Calculated properties

aluminum nitride in P63mc, No. 186, B4 structure, stretched in the [2-1-10] direction, other stresses relaxed to a constant 2 GPa hydrostatic tension, stress and strain as increments from the hydrostatic state
functional: RPBE
remark: not checked against measurements
ideal tensile strength (first peak of the true stress): 35.2 GPa
engineering tensile strain at the peak stress: 20 %

Hg segregated to a substitutional site at the Σ5 (210)[001] STGB in fcc Al, uniaxial tensile strain along the GB normal at 0 K with fixed transverse dimensions, one mercury atom per 0.18 nm² of GB, bicrystal of 32 sites, 4.0 Å wide at its narrowest, 15 Å between GBs
functional: RPBE
remark: not checked against measurements; usually a few % past an instability
ideal tensile strength (the highest normal stress): 5.2 GPa

lithium tantalate in R3c, No. 161, LiNbO3-type crystal, [0001] tensile test, cell otherwise free to relax
functional: RPBE
remark: the same calculation in r2SCAN missed its lab check; in r2SCAN an instability sets in before the peak
ideal tensile strength (first peak of the true stress): 22.2 GPa

titanium mononitride in Fm-3m, No. 225, pulled along [111] under a steady isostatic pressure of 4 GPa, otherwise free to deform, stress and strain zeroed after pressurization
functional: RPBE
remark: not checked against measurements; in r2SCAN an instability sets in before the peak
ideal tensile strength (first peak of the true stress): 102.3 GPa
engineering tensile strain at the peak stress: 42.5 %

Sb segregated to a substitutional site at the Σ5 (210)[001] STGB in fcc Cu, uniaxial tensile strain along the GB normal at 0 K with fixed transverse dimensions, one antimony atom per 0.14 nm² of GB, bicrystal of 30 sites, 3.6 Å wide at its narrowest, 12 Å between GBs
functional: r²SCAN
remark: not checked against measurements; usually a few % past an instability
ideal tensile strength (the highest normal stress): 13.7 GPa

germanium in Fd-3m, No. 227, stretched along [221], otherwise unconstrained
functional: GGA-PBEsol
remark: the same calculation in r2SCAN missed its lab check
ideal tensile strength (first peak of the true stress): 12.2 GPa

gallium(III) arsenide in F-43m, No. 216, ordered alloy with phosphorus at a site fraction x = 1/8 on the arsenic sublattice, cell formula Ga8As7P, SG F-43m, charge 0, tensile axis [111], other σij = 0
functional: HSE06 on r²SCAN geometries
remark: not checked against measurements; a rough estimate, from a coarse k-mesh; earlier instabilities weren't tested
ideal tensile strength (estimated at r2SCAN's peak strain): 13.3 GPa

tungsten in Im-3m, No. 229, stretched along [221], otherwise unconstrained
functional: r²SCAN
remark: this method missed its lab check
ideal tensile strength (first peak of the true stress): 44.2 GPa
ratio of the ideal strength to the Young's modulus: 0.107